{"formula": "Ca2Ta2O7", "sg": "C2/m", "case": "(110) surface, 16.3 Å film", "xc": "DFT-HSE06", "conduction band minimum below the vacuum level [eV]": 1.90}
{"formula": "BaPd₂Bi₃", "sg": "#166", "case": "neutral C interstitial, 24-atom cell, from the pure elements", "xc": "DFT-r2SCAN", "ΔEf [eV]": 5.02}
{"formula": "Sc₄RhPd₂Au", "sg": "#166", "xc": "DFT-PBEsol", "lowest zone-center optical phonon frequency (negative if imaginary) [cm-1]": 51.85}
{"formula": "HBiSe2O6", "sg": "Cmc21", "case": "sheet, 1 layer", "xc": "HSE06+D3(BJ)", "calculated E_gap [eV]": 4.97}
{"formula": "VPt₃Zn₂", "sg": "#123", "xc": "DFT-HSE06", "calculated E_gap [eV]": 0.00}
{"formula": "Sn4AsSeS2", "sg": "P2/m", "case": "I substituting for S (site 1 of 2), 1 in 8", "xc": "rev-vdW-DF2", "remark": "doubtful: it includes the strain energy of another functional's geometry", "energy of substitution [eV]": 0.52}
{"formula": "CaTi2Ir2", "sg": "I4/mmm", "case": "(100) surface, 4.2 Å film", "xc": "DFT-PBEsol", "work function [eV]": 3.46}
{"formula": "LaZrGe", "sg": "#139", "case": "Sn at the Ge position, 1 in 10", "xc": "DFT (LDA)", "density of states N(E) averaged over approximately EF ± 0.4 eV [states/eV per atom]": 1.257}
{"formula": "Mn₃Ir", "sg": "#225", "xc": "DFT-PBEsol", "remark": "doubtful", "net magnetic moment μ [μB/atom]": 1.45}
{"formula": "MgZrRh(001) surface", "sg": "#62", "case": "12.2 Å film", "xc": "DFT-HSE06", "remark": "doubtful: it includes the strain energy of another functional's geometry", "E_surf [J m⁻²]": 1.91}
{"formula": "Co₃Ni₃Si₄", "sg": "#25", "case": "neutral Ni-site vacancy (next to 2 Co, 3 Ni and 6 Si), 30-atom cell", "xc": "DFT-r2SCAN", "density of states N(E) averaged over approximately EF ± 0.4 eV [states/eV per atom]": 0.558, "DOS spin polarization near EF [%]": -16.47, "total spin moment ms of the cell [μ_B]": 7.807, "largest atomic spin magnetic moment [μ_B]": 1.345}
{"formula": "CaGeO₃ (calcium metagermanate)", "sg": "#15", "case": "(001) face, 5.4 Å film", "xc": "MS0", "conduction band minimum below the vacuum level [eV]": 2.43}
{"formula": "TaNb₂W₄Mo", "sg": "#47", "xc": "HISS", "density of states N(E) averaged over approximately EF ± 0.4 eV [states/eV per atom]": 0.461}
{"formula": "ordered Rb₀.₂₅K₀.₇₅CO", "sg": "#38", "xc": "SevenNet-0 (machine-learned potential)", "E_f [eV per atom]": -0.97}
{"formula": "Ti₃NSe", "sg": "#63", "xc": "DFT-r2SCAN", "density of states N(E) averaged over approximately EF ± 0.2 eV [states/eV per atom]": 0.632}
{"formula": "LaIrRhSb₂", "sg": "#129", "case": "neutral Sb-site vacancy (4-fold site), 30-atom cell, from the pure elements", "xc": "PET-OMat-S (machine-learned potential)", "ΔEf [eV]": 2.01}